Computed values

An O atom (of a hydroxyl; neighbours Zn at 2.03 Å (which has 4 O), Zn at 2.08 Å (4 O), Zn at 2.10 Å (4 O); H at 0.966 Å; 0.97 Å from the defect) at interstitial H (charge +1; as a hydroxyl; nearest metals Zn at 2.7 Å, Zn at 2.7 Å, Zn at 2.7 Å, Zn at 3.5 Å and In at 3.8 Å) in InGaZnO$_4$ in a low-density amorphous state at 5.24 g/cm³ was studied in LAK with a full core hole on r2SCAN geometries (remark: such values missed their lab check; a learned potential made the glass), where its O K-edge XANES onset shift (same atom, with defect minus without) equals 2.34 eV and its O K-edge absorption centroid shift relative to the same atom without the defect equals 1.06 eV.